interstitial H near the interface of ZrO2/SiO2 on Si(001), 1.3 Å into the amorphous SiO2 from interface 1, the upper (001) face of Si against SiO2, bonded to 1 O at charge +1, bonded to 1 Si at charge -1
functional: DFT-HSE06
remark: one site in one model; its rebonding leaves an atom further out short of a bond; this method missed its lab check; includes rebonding
vertical CTL (0 → +1) referenced to the Si VBM: 0.20 eV
E_relax after vertical transition (0 → +1): 0.32 eV
offset ΔQ of the potential energy minima in the configuration coordinate diagram, +1/0: 6.9 amu^½ Å

interstitial H near the interface of HfO2/SiO2 on Si(001), 0.5 Å into the amorphous SiO2 from interface 4, the lower (001) face of Si against SiO2, bonded to 1 O at charge +1, bonded to 1 Si at charge -1
functional: DFT-HSE06
remark: one site in one model; one charge is only metastable; its rebonding leaves an atom further out short of a bond; its depth differs with its charge; this method missed its lab check; includes rebonding
vertical CTL (0 → +1) referenced to the Si VBM: 0.08 eV
E_relax after vertical transition (0 → +1): 1.13 eV
offset ΔQ of the potential energy minima in the configuration coordinate diagram, +1/0: 7.0 amu^½ Å